Relaxed structures from a DFT study of an ordered monolayer of the phosphonic acid C6H7O3P (R-PO(OH)2 → RPO3H* + ½ H2, R = phenyl) on bare CoSi2(111), ending in a Si-Co-Si trilayer

They can include metastable forms, forms that only their symmetry keeps from distorting, and reference structures, such as a clean host or a free molecule. Many lattices were held, and may come from another functional. Learned potentials proposed many of the starting structures, and made any amorphous part.

A slab (12 C, 12 Co, 12 H, 6 O, 2 P and 24 Si atoms), relaxed in rev-vdW-DF2 with the first 12 atoms held:
68
Lattice="-7.5057 0 0 0 -6.5001 0 0 0 36" pbc="T T F"
Si -5.629 -3.25 1
Si -1.876 -3.25 1
Si -3.753 0 1
Si 0 0 1
Co -3.753 -4.333 1.766
Co 0 -4.333 1.766
Co -5.629 -1.083 1.766
Co -1.877 -1.083 1.766
Si -5.629 -5.417 2.532
Si -1.877 -5.417 2.532
Si -3.753 -2.167 2.532
Si 0 -2.167 2.532
Si -3.751 -4.39 4.046
Si 0 -4.393 4.074
Si -5.62 -1.018 4.055
Si -1.885 -1.017 4.056
Co -3.752 -2.161 4.759
Co -0.001 -2.138 4.795
Co -5.599 -5.422 5.078
Co -1.905 -5.42 5.079
Si -5.627 -3.196 5.373
Si -1.878 -3.195 5.384
Si -7.503 -0.068 5.647
Si -3.752 -0.15 5.775
Si -0.003 -2.554 7.116
Si -3.755 -2.515 7.062
Si -5.575 -5.973 7.397
Si -1.915 -5.973 7.386
Co -5.612 -3.756 7.513
Co -1.907 -3.756 7.535
Co -7.499 -0.469 7.919
Co -3.737 -0.552 8.173
Si -0.008 -4.718 8.419
Si -3.756 -4.694 8.526
Si -1.871 -1.754 8.699
Si -5.622 -1.749 8.689
O -7.469 -4.344 10.228
O -3.858 -4.3 10.278
O -6.185 -2.112 10.387
O -1.263 -2.127 10.399
H -3.275 -0.469 10.369
P -7.472 -2.87 10.801
H -6.323 -5.26 10.938
O -5.628 -5.811 11.426
P -4.143 -5.295 11.421
O -3.237 -0.062 11.366
H -3.231 -2.603 11.94
H -0.702 -5.079 12.566
C -7.428 -3.053 12.576
C -3.842 -4.424 12.946
C -3.407 -3.091 12.9
H -6.63 -1.061 12.875
C -0.342 -4.248 13.18
C -6.976 -1.98 13.359
H -2.832 -1.365 14.045
C -3.192 -2.396 14.09
H -4.446 -6.08 14.211
C -4.082 -5.049 14.18
C -0.293 -4.371 14.568
C -6.946 -2.11 14.747
H -0.617 -5.303 15.039
C -7.352 -3.304 15.35
C -3.413 -3.021 15.317
C -3.86 -4.346 15.363
H -6.587 -1.279 15.362
H -3.234 -2.477 16.248
H -4.045 -4.83 16.325
H -7.315 -3.404 16.438

A slab (12 C, 12 Co, 12 H, 6 O, 2 P and 24 Si atoms), relaxed in rev-vdW-DF2 with the first 12 atoms held:
68
Lattice="-7.5057 0 0 0 -6.5001 0 0 0 36" pbc="T T F"
Si -5.629 -3.25 1
Si -1.876 -3.25 1
Si -3.753 0 1
Si 0 0 1
Co -3.753 -4.333 1.766
Co 0 -4.333 1.766
Co -5.629 -1.083 1.766
Co -1.877 -1.083 1.766
Si -5.629 -5.417 2.532
Si -1.877 -5.417 2.532
Si -3.753 -2.167 2.532
Si 0 -2.167 2.532
Si -7.478 -4.339 4.033
Si -3.745 -4.33 4.034
Si -1.916 -1.093 4.021
Si -5.584 -1.081 4.052
Co -7.5 -2.172 4.794
Co -1.86 -5.442 4.906
Co -5.578 -5.378 4.975
Co -3.752 -2.197 5
Si -7.471 -0.019 5.346
Si -1.844 -3.255 5.42
Si -3.749 -0.011 5.516
Si -5.703 -3.191 5.613
Si -2.533 -5.028 7.147
Si -0.537 -1.814 7.095
Si -6.258 -5.009 7.249
Si -4.414 -1.805 7.276
Co -0.66 -6.109 7.381
Co -2.486 -2.837 7.545
Co -4.409 -6.112 7.681
Co -6.275 -2.873 7.943
Si -2.445 -0.688 8.438
Si -0.711 -4.001 8.503
Si -6.36 -0.643 8.53
Si -4.282 -3.94 8.571
H -6.355 -3.024 9.968
O -0.957 -4.622 10.178
O -1.969 -0.523 10.179
O -3.924 -3.875 10.33
O -6.89 -0.2 10.262
P -0.8 -6.095 10.638
O -6.247 -3.17 11.069
H -5.751 -5.982 11.255
P -4.959 -3.932 11.479
O -5.222 -5.421 11.909
H -3.656 -1.401 11.894
C -0.754 -6.058 12.423
H -1.475 -4.023 12.564
H -7.449 -1.568 12.561
C -3.826 -1.864 12.871
C -4.363 -3.158 12.964
C -1.105 -4.891 13.116
C -0.243 -0.67 13.112
C -3.509 -1.168 14.037
H -3.098 -0.159 13.967
C -4.577 -3.754 14.217
H -5.008 -4.756 14.277
C -0.947 -4.84 14.503
C -0.077 -0.605 14.495
H -1.224 -3.932 15.043
H -7.163 -1.462 15.029
C -0.428 -5.942 15.189
C -3.718 -1.759 15.286
C -4.247 -3.05 15.376
H -3.464 -1.208 16.195
H -0.289 -5.893 16.272
H -4.41 -3.511 16.354

A slab (12 C, 12 Co, 12 H, 6 O, 2 P and 24 Si atoms), relaxed in rev-vdW-DF2 with the first 12 atoms held:
68
Lattice="3.7529 6.5001 0 -3.7529 6.5001 0 0 0 36" pbc="T T F"
Si 0 0 1
Si -1.876 3.25 1
Si 1.877 3.25 1
Si 0 6.5 1
Co 0 2.167 1.766
Co -1.877 5.417 1.766
Co 1.876 5.417 1.766
Co 0 8.667 1.766
Si 0 4.333 2.532
Si -1.877 7.583 2.532
Si 1.876 7.583 2.532
Si 0 10.834 2.532
Si 0.001 2.113 4.057
Si -1.884 5.484 4.056
Si 1.884 5.482 4.052
Si -0.001 8.607 4.061
Co 0.002 4.361 4.794
Co -0.002 10.845 4.77
Co -1.89 7.583 5.084
Co 1.889 7.583 5.065
Si -1.879 3.307 5.368
Si 1.879 3.307 5.384
Si -0.005 6.418 5.681
Si 0.006 12.877 5.743
Si -0.021 3.948 7.113
Si -0.003 10.465 7.066
Si -1.886 7.04 7.405
Si 1.889 7.034 7.353
Co 1.859 9.237 7.51
Co -1.896 9.252 7.54
Co -0.001 6.01 7.985
Co 0.016 12.49 8.098
Si -0.027 1.796 8.516
Si -0.006 8.307 8.49
Si 1.905 4.808 8.574
Si -1.882 4.739 8.684
O -0.055 8.533 10.232
O -0.064 2.17 10.304
O -1.597 4.245 10.393
H -2.627 7.606 10.927
P -0.398 3.512 11.048
O 0.868 4.403 11.054
O -1.894 7.018 11.267
H 0.705 5.458 11.391
P -0.493 7.724 11.488
H 0.126 10.602 11.735
O 0.482 6.646 11.906
H 2.635 7.501 12.403
C -0.789 3.112 12.741
C -0.32 10.252 12.668
C -0.715 8.916 12.803
C 2.649 8.309 13.135
H -0.505 5.168 13.377
H -0.169 12.168 13.633
C -0.78 4.156 13.682
C -0.501 11.132 13.736
C -1.313 8.473 13.995
H -1.642 7.434 14.09
C 2.295 8.059 14.462
H 2.001 7.049 14.757
C -1.089 10.691 14.921
C -1.12 3.892 15.005
C -1.501 9.361 15.051
C -1.472 2.596 15.394
H -1.122 4.705 15.736
H 2.523 4.885 15.755
H -1.978 9.019 15.972
H 1.989 8.897 16.428

A slab (12 C, 12 Co, 12 H, 6 O, 2 P and 24 Si atoms), relaxed in rev-vdW-DF2 with the first 12 atoms held:
68
Lattice="3.7529 6.5001 0 -3.7529 6.5001 0 0 0 36" pbc="T T F"
Si 0 0 1
Si -1.876 3.25 1
Si 1.877 3.25 1
Si 0 6.5 1
Co 0 2.167 1.766
Co -1.877 5.417 1.766
Co 1.876 5.417 1.766
Co 0 8.667 1.766
Si 0 4.333 2.532
Si -1.877 7.583 2.532
Si 1.876 7.583 2.532
Si 0 10.834 2.532
Si 0.003 2.114 4.056
Si -1.884 5.485 4.057
Si 1.884 5.482 4.051
Si -0.003 8.607 4.061
Co 0.005 4.363 4.793
Co -0.003 10.844 4.77
Co -1.889 7.584 5.087
Co 1.89 7.584 5.057
Si -1.878 3.308 5.357
Si 1.878 3.306 5.393
Si -0.004 6.421 5.678
Si 0.007 12.878 5.741
Si -0.011 3.945 7.116
Si -0.001 10.465 7.065
Si 1.887 7.036 7.345
Si -1.887 7.042 7.41
Co 1.867 9.239 7.491
Co -1.887 9.249 7.556
Co -0.003 6.01 7.979
Co 0.01 12.494 8.089
Si -0.031 1.793 8.521
Si 0.011 8.306 8.49
Si 1.903 4.812 8.577
Si -1.892 4.744 8.665
O 0.064 8.548 10.236
O -0.099 2.159 10.304
O -1.681 4.231 10.371
H -2.455 7.637 10.903
P -0.479 3.502 11.024
O 0.777 4.401 11.014
O -1.743 7.062 11.293
H 0.692 5.457 11.405
P -0.319 7.746 11.511
H -0.491 10.685 11.587
O 0.638 6.649 11.918
C -0.671 10.291 12.59
H -0.236 1.061 12.661
C -0.874 3.129 12.722
C -0.524 8.922 12.84
H -1.579 5.149 13.075
C -0.588 1.881 13.289
H 2.486 5.692 13.403
C -1.342 4.182 13.527
C 2.668 4.639 13.619
C -0.728 8.416 14.135
H -0.591 7.347 14.328
C -0.761 1.692 14.661
C -1.515 3.981 14.894
C -1.318 10.631 14.897
H 3.219 7.22 15.105
C -1.119 9.272 15.161
C -1.222 2.738 15.461
H -1.896 4.793 15.517
H 2.086 4.794 15.693
H -1.289 8.876 16.165
H -1.359 2.583 16.535

A slab (12 C, 12 Co, 12 H, 6 O, 2 P and 24 Si atoms), relaxed in rev-vdW-DF2 with the first 12 atoms held:
68
Lattice="-7.5057 0 0 0 -6.5001 0 0 0 36" pbc="T T F"
Si -5.629 -3.25 1
Si -1.876 -3.25 1
Si -3.753 0 1
Si 0 0 1
Co -3.753 -4.333 1.766
Co 0 -4.333 1.766
Co -5.629 -1.083 1.766
Co -1.877 -1.083 1.766
Si -5.629 -5.417 2.532
Si -1.877 -5.417 2.532
Si -3.753 -2.167 2.532
Si 0 -2.167 2.532
Si -0.001 -4.395 4.049
Si -3.752 -4.392 4.073
Si -5.637 -1.036 4.052
Si -1.87 -1.036 4.053
Co -0.002 -2.177 4.761
Co -3.752 -2.15 4.798
Co -5.652 -5.426 5.057
Co -1.856 -5.425 5.057
Si -5.631 -3.205 5.402
Si -1.876 -3.205 5.417
Si -3.755 -0.071 5.623
Si -0.002 -0.149 5.733
Si -7.504 -2.546 7.065
Si -3.75 -2.549 7.109
Si -5.702 -5.974 7.364
Si -1.82 -5.97 7.361
Co -5.644 -3.763 7.567
Co -1.857 -3.752 7.599
Co -3.762 -0.454 7.873
Co -0.011 -0.559 8.088
Si -3.753 -4.734 8.369
Si -0.004 -4.714 8.592
Si -5.638 -1.723 8.665
Si -1.882 -1.71 8.697
O -7.463 -4.413 10.332
O -5.118 -1.862 10.329
O -2.52 -1.7 10.344
H -0.084 -0.609 10.312
P -3.79 -2.293 11.038
O -3.68 -3.809 11.134
H -4.655 -4.69 11.275
O -0.048 -0.284 11.306
O -5.369 -5.525 11.375
P -6.893 -5.37 11.431
H -1.899 -4.238 12.374
H -1.823 -0.831 12.638
C -3.854 -1.573 12.675
C -7.392 -4.735 13.02
H -5.917 -2.176 12.981
C -1.19 -4.255 13.207
C -2.728 -0.96 13.236
C -5.025 -1.734 13.433
H -5.468 -5.137 13.928
C -6.483 -4.77 14.088
C -1.582 -3.813 14.471
H -2.599 -3.444 14.623
C -2.768 -0.53 14.565
C -5.054 -1.305 14.758
H -1.886 -0.059 15.005
C -6.887 -4.329 15.349
H -5.968 -1.427 15.344
C -3.923 -0.709 15.328
C -0.68 -3.849 15.539
H -6.18 -4.352 16.181
H -3.948 -0.375 16.369
H -0.993 -3.499 16.526

A slab (12 C, 15 Co, 12 H, 6 O, 2 P and 30 Si atoms), relaxed in rev-vdW-DF2 with the first 15 atoms held:
77
Lattice="-9.3821 3.2501 0 0 -6.5001 0 0 0 36" pbc="T T F"
Si -5.629 -3.25 1
Si -1.876 -3.25 1
Si -7.506 0 1
Si -3.753 0 1
Si 0 0 1
Co -3.753 -4.333 1.766
Co 0 -4.333 1.766
Co -5.629 -1.083 1.766
Co -1.877 -1.083 1.766
Co -7.506 2.167 1.766
Si -1.877 -5.417 2.532
Si -7.506 -2.167 2.532
Si -3.753 -2.167 2.532
Si 0 -2.167 2.532
Si -5.629 1.083 2.532
Si -0.002 -4.37 4.04
Si -5.591 -1.082 4.046
Si -1.912 -1.108 4.046
Si -7.468 2.192 4.025
Si -3.765 -4.351 4.082
Co -9.362 1.06 4.814
Co -5.649 1.088 4.816
Co -7.462 -2.121 4.865
Co -1.891 -5.502 5.027
Co -3.742 -2.173 5.073
Si -9.3 3.211 5.443
Si -1.821 -3.289 5.48
Si -5.695 -3.249 5.734
Si -7.539 0.027 5.679
Si -3.862 0.028 5.774
Si -5.809 1.141 7.029
Si -0.106 -2.033 7.146
Si -7.636 -2.067 7.193
Si -2.296 -5.27 7.36
Si -4.113 -2.037 7.405
Co -0.32 -6.265 7.611
Co -2.1 -3.024 7.679
Co -5.92 -3.372 8.107
Co -7.576 0.163 8.063
Co -4.185 0.148 8.193
Si -0.188 -4.138 8.49
Si -2.089 -0.913 8.64
Si -7.986 2.401 8.743
Si -3.872 -4.099 8.829
Si -5.922 -1.244 8.934
O -1.657 -1.023 10.325
O -8.462 2.406 10.414
O -3.464 -3.816 10.503
H -4.402 0.219 10.56
P -0.416 -0.516 11.159
O -0.509 -5.535 11.476
O -4.374 0.511 11.538
H -8.604 0.149 11.723
P -3.749 -4.574 11.834
H -1.533 -5.063 12.086
O -2.453 -4.683 12.642
C -0.392 -1.519 12.638
C -9.107 0.5 12.63
H -3.697 -1.88 12.817
C -4.89 -3.694 12.872
H -6.279 1.159 13.078
C -4.564 -2.382 13.254
C -6.017 -4.333 13.404
H -8.597 -1.255 13.755
C -1.057 -1.082 13.795
C -9.099 -0.288 13.78
H -1.579 -0.122 13.803
C -5.349 -1.73 14.201
C -6.791 -3.675 14.362
H -5.1 -0.71 14.502
C -6.445 -2.386 14.771
H -7.665 2.325 14.786
C -0.373 -3.104 14.933
C -1.047 -1.88 14.939
H -7.039 -1.88 15.537
H -0.373 -3.73 15.829
H -1.571 -1.545 15.837

A slab (12 C, 15 Co, 12 H, 6 O, 2 P and 30 Si atoms), relaxed in rev-vdW-DF2 with the first 15 atoms held:
77
Lattice="-9.3821 3.2501 0 0 -6.5001 0 0 0 36" pbc="T T F"
Si -5.629 -3.25 1
Si -1.876 -3.25 1
Si -7.506 0 1
Si -3.753 0 1
Si 0 0 1
Co -3.753 -4.333 1.766
Co 0 -4.333 1.766
Co -5.629 -1.083 1.766
Co -1.877 -1.083 1.766
Co -7.506 2.167 1.766
Si -1.877 -5.417 2.532
Si -7.506 -2.167 2.532
Si -3.753 -2.167 2.532
Si 0 -2.167 2.532
Si -5.629 1.083 2.532
Si -9.363 -1.096 4.049
Si -3.78 -4.354 4.057
Si -5.628 -1.087 4.05
Si -1.872 -1.105 4.052
Si -7.482 2.169 4.052
Co -1.889 -5.442 4.866
Co -3.754 -2.17 4.877
Co -7.497 -2.147 4.903
Co -9.346 1.063 4.884
Co -5.644 1.07 4.882
Si -1.873 -3.26 5.477
Si -9.376 3.243 5.501
Si -5.631 -3.25 5.635
Si -3.773 0.003 5.662
Si -7.491 0.009 5.753
Si -1.904 -5.439 7.215
Si -7.488 -2.123 7.242
Si -3.777 -2.148 7.214
Si -9.321 1.065 7.227
Si -5.649 1.074 7.196
Co -1.851 -3.273 7.715
Co -0.008 -0.016 7.743
Co -5.646 -3.264 7.919
Co -3.754 0.037 7.977
Co -7.505 0.035 8.13
Si -0.018 -4.364 8.612
Si -1.883 -1.125 8.553
Si -3.745 -4.264 8.667
Si -5.614 -1.066 8.681
Si -7.525 2.226 8.77
O -1.891 -1.593 10.29
O -0.178 -4.95 10.428
O -3.495 -3.676 10.367
O -7.901 -3.701 10.473
H -6.999 -0.829 10.543
P -2.673 -2.622 11.15
H -3.584 0.106 11.067
P -8.365 -2.409 11.174
O -7.232 -1.345 11.4
H -1.118 -4.073 11.501
C -4.004 -0.362 11.962
O -1.658 -3.423 12.056
C -3.702 -1.698 12.27
H -9.329 1.612 12.275
H -5.125 1.388 12.523
C -8.901 -2.841 12.815
C -4.864 0.36 12.79
C -9.366 2.362 13.066
C -4.247 -2.302 13.414
H -8.55 -0.863 13.627
H -4.001 -3.339 13.657
C -8.928 -1.868 13.827
C -5.402 -0.239 13.93
C -5.092 -1.566 14.244
C -0.501 -1.206 14.322
H -0.89 -2.211 14.503
H -6.079 0.329 14.575
C -0.052 -5.449 15.083
H -5.518 -2.033 15.135
C -0.537 -0.237 15.327
H -0.073 -4.696 15.875
H -0.947 -0.485 16.309

A slab (12 C, 15 Co, 12 H, 6 O, 2 P and 30 Si atoms), relaxed in rev-vdW-DF2 with the first 15 atoms held:
77
Lattice="-9.3821 3.2501 0 0 -6.5001 0 0 0 36" pbc="T T F"
Si -5.629 -3.25 1
Si -1.876 -3.25 1
Si -7.506 0 1
Si -3.753 0 1
Si 0 0 1
Co -3.753 -4.333 1.766
Co 0 -4.333 1.766
Co -5.629 -1.083 1.766
Co -1.877 -1.083 1.766
Co -7.506 2.167 1.766
Si -1.877 -5.417 2.532
Si -7.506 -2.167 2.532
Si -3.753 -2.167 2.532
Si 0 -2.167 2.532
Si -5.629 1.083 2.532
Si -3.744 -4.344 4.042
Si -1.878 -1.055 4.04
Si -9.378 -1.082 4.055
Si -5.613 -1.105 4.06
Si -7.493 2.167 4.06
Co -1.865 -5.392 4.891
Co -7.497 -2.174 4.924
Co -3.735 -2.187 4.86
Co -0.018 -2.142 4.868
Co -5.62 1.067 4.879
Si -7.522 0.019 5.553
Si -3.734 -0.021 5.649
Si -5.624 -3.272 5.68
Si -9.381 -3.239 5.664
Si -1.867 -3.213 5.711
Si -1.865 -5.247 7.193
Si -3.774 -2.227 7.154
Si -5.478 1.022 7.21
Si -9.321 1.064 7.181
Si -7.535 -2.281 7.277
Co -7.399 -0.068 7.804
Co -0.128 -0.041 7.945
Co -5.618 -3.325 7.992
Co -3.549 -0.061 7.969
Co -1.853 -3.061 8.111
Si -9.351 -1.024 8.573
Si -7.483 2.087 8.631
Si -3.7 -4.354 8.713
Si -5.546 -1.097 8.658
Si -2.417 -1.307 9.413
O -0.999 -0.551 10.215
O -7.903 2.161 10.4
O -5.626 -0.943 10.474
H -5.248 -3.649 10.653
H -0.553 -3.219 10.673
O -3.206 -1.641 10.982
P -9.269 2.054 11.108
P -4.686 -1.725 11.424
O -0.276 -2.673 11.486
O -5.157 -3.222 11.573
H -7.984 -1.971 11.775
H -3.954 0.864 12.362
C -9.204 2.953 12.637
C -8.537 -2.312 12.655
C -4.767 -1.029 13.059
C -4.315 0.292 13.223
H -1.083 -1.687 13.72
C -8.603 -1.515 13.798
C -0.551 -0.734 13.755
H -8.095 -0.548 13.809
H -5.596 -2.782 14.015
C -5.23 -1.763 14.159
C -4.329 0.87 14.49
H -3.973 -4.606 14.619
C -9.318 -1.951 14.915
C -0.598 0.067 14.896
C -5.234 -1.176 15.425
C -4.785 0.136 15.591
H -9.365 -1.323 15.809
H -1.167 -0.265 15.767
H -5.598 -1.744 16.284
H -4.791 0.591 16.584

A slab (12 C, 15 Co, 12 H, 6 O, 2 P and 30 Si atoms), relaxed in rev-vdW-DF2 with the first 15 atoms held:
77
Lattice="-9.3821 3.2501 0 0 -6.5001 0 0 0 36" pbc="T T F"
Si -5.629 -3.25 1
Si -1.876 -3.25 1
Si -7.506 0 1
Si -3.753 0 1
Si 0 0 1
Co -3.753 -4.333 1.766
Co 0 -4.333 1.766
Co -5.629 -1.083 1.766
Co -1.877 -1.083 1.766
Co -7.506 2.167 1.766
Si -1.877 -5.417 2.532
Si -7.506 -2.167 2.532
Si -3.753 -2.167 2.532
Si 0 -2.167 2.532
Si -5.629 1.083 2.532
Si -3.755 -4.339 4.05
Si -9.369 -1.105 4.047
Si -5.626 -1.07 4.063
Si -1.886 -1.107 4.059
Si -7.501 2.167 4.053
Co -1.877 -5.437 4.851
Co -7.485 -2.164 4.891
Co -3.771 -2.174 4.899
Co -9.379 1.066 4.853
Co -5.633 1.106 4.897
Si -1.883 -3.259 5.626
Si -9.38 3.24 5.604
Si -5.633 -3.234 5.731
Si -7.495 0.005 5.681
Si -3.758 -0.002 5.661
Si -1.865 -5.431 7.162
Si -7.478 -2.15 7.21
Si -3.779 -2.178 7.235
Si -0.022 -2.191 7.153
Si -5.632 1.114 7.214
Co -1.881 -3.257 7.908
Co -9.364 3.237 7.89
Co -7.5 0.02 7.992
Co -3.757 -0.009 7.958
Co -5.622 -3.235 8.057
Si -0.009 -4.334 8.63
Si -1.861 -1.084 8.648
Si -3.673 -4.388 8.66
Si -7.608 2.127 8.716
Si -5.609 -1.001 8.763
O -6.558 -3.709 10.033
O -1.726 -1.282 10.415
O -5.667 -1.392 10.526
P -6.573 -2.548 11.132
H -0.046 -5.514 11.528
H -3.722 -3.16 11.496
H -3.99 -0.48 11.493
O -1.095 -5.533 11.584
O -7.952 -2.138 11.555
H -9.28 0.632 11.615
P -1.791 -0.416 11.679
O -3.283 -0.086 12.063
C -4.248 -3.359 12.436
C -5.636 -3.168 12.528
C -0.099 -2.363 12.66
C -1.027 -1.361 12.983
H -8.11 -0.58 13.425
H -2.458 -3.97 13.462
C -3.537 -3.824 13.542
C -6.309 -3.467 13.723
C -8.823 0.204 13.685
H -7.391 -3.326 13.783
C -1.298 -1.045 14.324
H -2.036 -0.276 14.567
C -4.207 -4.111 14.733
C -5.591 -3.942 14.821
C -9.093 0.517 15.019
C -0.64 -1.737 15.339
H -3.647 -4.471 15.599
H -6.117 -4.177 15.75
H -8.577 -0.022 15.818
H -0.856 -1.502 16.384
